DFT results

With B2GP-PLYP-D3(BJ)//ωB97X-D3(BJ), we obtain for the gas-phase dissociative ionization e⁻ + ZnMe(OH) → Zn(OH) + CH3⁺ + 2 e⁻ (remark: not checked against measurements) a thermochemical threshold at 0 K of 12.94 eV.
With optB88-vdW//rev-vdW-DF2, we obtain for HCOOH* + F* → HCOO* + HF* on Ir(211) (remark: the same calculation in rev-vdW-DF2 missed its lab check; a lower minimum lies just before the saddle; the saddle is mainly another motion than the bond's breaking) an E_a relative to separately adsorbed reactants of 0.06 eV.
With r2SCAN+rVV10, we obtain for Si2H6 adsorbed on Ru(0001), with a quarter layer of O in hcp hollows (2×2) (coverage 0.99 per nm², reacted: split into 2 × SiH2 (on O and Ru) and 2 × H (on Ru), 2 Si-H and 1 Si-Si bonds opened) a non-local van der Waals contribution to the adsorption energy of -0.57 eV.
Calculations on the reaction O-H* + Ru(tmm)(CO)3 → O-Ru(CO)3(tmm·H)* (Ru(tmm)(CO)3 = tricarbonyl(trimethylenemethane)ruthenium) at a full inhibitor layer of (dimethylamino)trimethylsilane (bound by SiMe3(NMe2) + H* → SiC3H9* + C2H7N; 2.8 per nm²), less one molecule per cell, on amorphous SiO2 with 4.1 OH/nm² (1.45 nm² periodic slab, gas held at 10 Pa) with transition-state theory on ωB97M-V//r2SCAN+rVV10 (remark: not checked against measurements; one patch of a glass that a learned potential made; the product can fall back, so it assumes a further step that takes 1 s; the slab has a lower form; with estimated vibrations) yield a log10(r_net / s⁻¹) per site at 150 °C, competing reactions neglected of -13.2, a log10(r_net / s⁻¹) per site at 250 °C, competing reactions neglected of -12.0 and a log10(r_net / s⁻¹) per site at 350 °C, competing reactions neglected of -12.3.
With HSE06 at r2SCAN's lattice, we obtain for V_O-H_i in monoclinic hafnia (space group P21/c, #14) (charge -1, at a 4-fold site of O, C1 symmetry, local vibrational mode: the highest of 3) a harmonic vibrational wavenumber of 1470 cm⁻¹.
With one-shot HSE06 on r2SCAN+rVV10 orbitals and geometries, we obtain for a polar o-phase (Pca21) Hf0.5Zr0.5O2 (001) film with 6 layers of metal ions and vacuum on both sides (polar along c, Hf and Zr ordered in alternate layers, positive face with 3 adsorbed H2O minus 1 H⁺, negative face with 3 adsorbed H2O plus 1 H⁺, all per 26 Å²) (remark: this method missed its lab check; some molecules are loosely bound and turn easily; sensitive to the arrangement of H; the k-mesh can miss a band edge) a bulk-referenced ionization potential of the positively polarized surface of 7.10 eV and a bulk-based ionization potential (IP) of the negative polar face of 6.16 eV.
Calculations on a two-atom system of uncharged Na and Rh in free space (lowest-energy state found, with respect to the isolated atoms) with scalar-relativistic MP2 (remark: not checked against measurements) yield a pair potential V(r) at r = 1.3 Å of 19.62 eV, a pair potential V(r) at r = 1.4 Å of 12.29 eV, a pair potential V(r) at r = 1.5 Å of 7.857 eV, a pair potential V(r) at r = 1.6 Å of 5.257 eV, a pair potential V(r) at r = 1.8 Å of 1.994 eV and a pair potential V(r) at r = 2 Å of 0.393 eV.
With r2SCAN, we obtain for the Sb_Mg defect in sellaite (magnesium fluoride) a number of unpaired electrons per defect of charge +3 of 0.0, a number of unpaired electrons per defect of charge +2 of 1, a number of unpaired electrons per defect of charge +1 of 0.0, a number of unpaired electrons per defect of charge 0 of 1, a number of unpaired electrons per defect of charge -1 of 0.0 and a number of unpaired electrons per defect of charge -2 of 1.
Calculations on the gas-phase dissociative electron attachment e⁻ + AlH2Et → AlHEt⁻ + H with PBE0-D3(BJ)//ωB97X-D3(BJ) (remark: not checked against measurements) yield a thermochemical threshold at 0 K of 2.48 eV.
Calculations on the gas-phase reaction Si(CH3)3(N(CH3)2) → SiH(CH3)3 + CH3NCH2 with rev-vdW-DF2//PBE0-D3(BJ) (remark: the same calculation in ωB97M-V missed its lab check on main-group barriers) yield an activation enthalpy at 298 K (one step) of 309.0 kJ mol⁻¹.
With LAK on r2SCAN geometries, we obtain for an O atom (bonded to 2 Ga and 1 Zn; 3.91 Å from the defect) at interstitial H (charge -1; as H on metal; nearest metals Ga at 1.6 Å, Ga at 2.1 Å, Zn at 2.9 Å, Ga at 3.2 Å and Ga at 3.2 Å) in amorphous In-Ga-Zn-O (In:Ga:Zn = 2:1:2) (remark: such values missed their lab check; a learned potential made the glass; usually not the lowest form at this charge; the sign means little, as η is near 1) a ¹⁷O quadrupolar coupling constant C_Q of 2.32 MHz.
Calculations on BuSH adsorbed on bare Co(0001) (coverage 1.19 per nm², reacted: split into C4H9S (on Co) and H (on Co), 1 S-H bond opened) with rev-vdW-DF2 (remark: the same calculation in r2SCAN+rVV10 missed its lab check; other products may be lower) yield a ΔE_ads, reactive, from the gas phase (exothermic < 0) of -2.46 eV.
Calculations on SiCl2OCH(CH2N(CH3)2)(CH3) adsorbed on Si-terminated NiSi2(111) with rev-vdW-DF2 yield a net Bader charge of the adsorbate of -0.24 e, a work-function difference between the surface with and without the adsorbate, one adsorbate per 1.54 nm² of -0.58 eV and a highest harmonic wavenumber of the adsorbate of 3095 cm⁻¹.
Calculations on substitutional I solute on the O site at the (0001) growth fault (I1) in zinc oxide (ZnO) (space group P63mc, #186) (q = +1) with HSE06 on r2SCAN geometries (remark: not checked against measurements) yield a dopant segregation energy at the site closest to the fault plane, taken from the side of the polar fault with the lower dopant energy, negative values meaning segregation is favored of -0.033 eV and a minimum segregation energy over sites near the planar fault, for the side of the polar fault on which the defect has the lower energy, negative if bound to the fault of -0.065 eV.
With r2SCAN, we obtain for a Ga atom (bonded to 5 O; to 4 O without the defect; 2.76 Å from the defect) at interstitial H (charge +1; as a hydroxyl; nearest metals Ga at 2.5 Å, Zn at 2.6 Å, Ga at 2.8 Å, Ga at 3.4 Å and Zn at 3.5 Å) in amorphous Ga-Zn oxide (Ga:Zn = 5:1) (remark: such values missed their lab check; a learned potential made the glass; includes a lasting rearrangement of the glass) a NQCC C_Q for Ga-71 of 15.1 MHz and a quadrupolar asymmetry of 0.27.
Calculations on the reaction Sn* + Hacnac(g) → Sn(acnac)* + H* (on O) (acnac = 4-iminopent-2-en-2-olate) at a top Sn atom (originally bonded to 5 O) on bare r-SnO2(110) (r = rutile) (A = 1.29 nm² per surface cell) with r2SCAN+rVV10 (remark: not checked against measurements; sensitive to the slab's thickness) yield a reaction energy of the ligand uptake step of -3.12 eV.
With LAK on r2SCAN geometries, we obtain for a Ga atom (bonded to 5 O; 3.41 Å from the defect) at interstitial H (charge -1; as H on metal; nearest metals Ga at 1.8 Å, In at 2.0 Å, Ga at 2.8 Å, Ga at 3.0 Å and Ga at 3.2 Å) in amorphous In-Ga-Zn-O (In:Ga:Zn = 2:3:1) (remark: such values missed their lab check; a learned potential made the glass; usually not the lowest form at this charge) a NQCC C_Q for Ga-71 of -11.2 MHz.
Calculations on the gas-phase electron–WHF4 collision process yielding the WHF3⁺ fragment ion, a neutral F atom and 2 free electrons with ωB97M-V//ωB97X-D3(BJ) (remark: not checked against measurements) yield a thermochemical threshold at 0 K of 13.55 eV.
Calculations on C_O in orthorhombic Hf0.5Zr0.5O2 between TiN(111) electrodes with 5.6 extra O per nm² (N = 6.3×10¹³ cm⁻², 1.4 Å from the electrode's outermost plane at interface 2, site with 3 Ti and 1 Zr bonds) with PBEsol (remark: one site in one model; not checked against measurements) yield an E^f(E_F = E_F,electrode) with atomic chemical potentials μ from graphite and molecular O2 of 4.44 eV.
Calculations on polar orthorhombic (Pca21) HfO2 with Dy on 6.25% of the cation sites and compensating vacancies on 1.56% of the O sites (stress-free, one quasi-random Hf30Dy2O63 cell, single domain, axis 1 the long one and 3 along the polarization as counted from fluorite) with r2SCAN (remark: not checked against measurements) yield a piezoelectric stress coefficient e33 of -1.24 C m⁻², a piezoelectric stress coefficient e31 of -1.63 C m⁻², a piezoelectric stress coefficient e32 of -1.41 C m⁻², a piezoelectric stress coefficient e15 of -0.26 C m⁻² and a piezoelectric stress coefficient e24 of 0.59 C m⁻².
With LAK on r2SCAN geometries, we obtain for an O atom (bonded to 2 In and 2 Ga; 2.51 Å from the defect) at an O vacancy holding one H (charge -1; as H on metal; the missing O was bonded to 1 In and 3 Ga; nearest metals In at 2.0 Å, Ga at 2.1 Å, Ga at 2.2 Å, Ga at 2.4 Å and Ga at 3.2 Å) in amorphous In-Ga mixed oxide with a molar In-to-Ga ratio of 1:2 (remark: such values missed their lab check; a learned potential made the glass; metals trap two of the electrons, and in HSE06 such forms are almost never as stable as charge +1) a ¹⁷O quadrupolar coupling constant C_Q of 2.36 MHz.
Calculations on polar Pca2₁ ZrO2 containing Ba on 9.38% of cation sites together with compensating O-site vacancies on 4.69% of O sites (stress-free, one Zr29Ba3O61 SQS, homogeneous ferroelectric reversal, oxygen shifting across the cation planes via the Pbcm phase) with r2SCAN+rVV10 (remark: this method missed its lab check; the polar phase is strongly distorted; includes an atom's hop to another site; real films switch at far lower fields) yield an intrinsic E_c from the steepest slope of the path (forward) of 20.6 MV/cm and an intrinsic E_c from the steepest slope of the path (backward) of 13.1 MV/cm.
With ωB97M-V/SMD//B3LYP-D4 with no outer waters, we obtain for aqueous [NbO(NH2OH)(OH)3(H2O)] (distorted octahedral, singlet, ligand bound by 1 O on N, protonated at amine N; ligand, in any protonation state: hydroxylamine) a Wiberg bond order from Nb to the ligand's O on N of 0.45, a WBI(Nb–O_oxo) of 1.77, a lowest Nb–OH WBI of 0.66, a largest Nb–O(hydroxo) Wiberg bond index of 0.79 and a Nb–OH₂ bond order (Wiberg) of 0.15.
With ωB97M-V/SMD//B3LYP-D4 with 12 explicit outer waters, we obtain for the conversion of aqueous [Ni(H2O)6]²⁺ to [Ni(C7H5N2)(H2O)5]⁺ by uptake of C7H5N2⁻ and loss of H2O (ligand, in any protonation state: benzimidazole) (remark: this method missed its lab check; the method's mean absolute error on like measurements is 1.8 log units) a log₁₀ K_bind (25 °C) of 9.9 and a standard reaction free energy ΔG° at 25 °C of -56.2 kJ mol⁻¹.
With PBE0-D3(BJ)//ωB97X-D3(BJ), we obtain for gaseous SbEt2 (name: diethylantimony) (remark: not checked against measurements) a vertical ionisation energy (VIE) of 7.41 eV, an AIE of 7.22 eV, a vertical electron affinity (VEA) of 0.82 eV, an EA_adiab of 0.92 eV and a VDE (anion) of 0.91 eV.
Calculations on a two-atom system of uncharged Al and Rh in free space (lowest state found, impact parameter b = 0, vs. E_cm) with scalar-relativistic MP2 (remark: not checked against measurements) yield a closest-approach distance at 1 eV of 1.591 Å, a closest-approach distance at 3 eV of 1.533 Å, a closest-approach distance at 10 eV of 1.402 Å, a closest-approach distance at 30 eV of 1.221 Å, a closest-approach distance at 100 eV of 0.987 Å and a closest-approach distance at 300 eV of 0.751 Å.
With rev-vdW-DF2, we obtain for the reaction AlH2(CH2CHCH2)* → AlH2* + CH2CHCH2* on Al/Rh-terminated RhAl(110) (remark: this method missed its lab check) a transition-state energy relative to the adsorbed reactant of 0.33 eV and an E_TS − E(gas-phase reactant) of -2.90 eV.
Calculations on gaseous BiBr2 (name: bismuth dibromide) with CCSD(T)//ωB97X-D3(BJ) (remark: not checked against measurements) yield a vertical ionisation energy (VIE) of 8.04 eV, an AIE of 8.06 eV, a vertical electron affinity (VEA) of 2.07 eV, an EA_adiab of 2.52 eV and a VDE (anion) of 3.48 eV.
Calculations on the reaction Al(C2H5)Cl2* → AlCl2* + C2H5* on Al-terminated Al3Ti(110) with rev-vdW-DF2 (remark: this method missed its lab check) yield a transition-state energy relative to the adsorbed reactant of 0.38 eV and an E_TS − E(gas-phase reactant) of -1.45 eV.
With B2GP-PLYP-D3(BJ)//ωB97X-D3(BJ), we obtain for the gas-phase dissociative electron attachment e⁻ + In(MeCp)Me2 → In(MeCp)Me + CH3⁻ (remark: not checked against measurements) a thermochemical threshold at 0 K of 2.48 eV.
With PBE0-D3(BJ)/SMD//B3LYP-D4 with 12 explicit outer waters, we obtain for the aqueous equilibrium [MnF3(H2O)3]⁻ + F⁻ ⇌ [MnF4(H2O)2]²⁻ + H2O (remark: the same calculation in ωB97M-V/SMD missed its lab check; the method's mean absolute error on like measurements is 2.2 log units) a log₁₀ K_bind (25 °C) of -1.9.
Calculations on the Si_N defect in h-boron nitride (space group P63/mmc, #194) with DD-RSH-CAM yield a shortest Si–N bond length, q = +3 of 1.91 Å, a displacement of Si from the lattice site in charge state +3 of 1.13 Å, a shortest Si–B bond length, q = +1 of 1.89 Å, a displacement of Si from the lattice site in charge state +1 of 1.26 Å, a shortest Si–B bond length, q = 0 of 1.88 Å and a displacement of Si from the lattice site in charge state 0 of 1.07 Å.